First-principles data

WSe2, neutral Se vacancy in a sheet, 36-atom cell
functional: HSE06 hybrid DFT
remark: doubtful
ionization potential (IP): 5.54 eV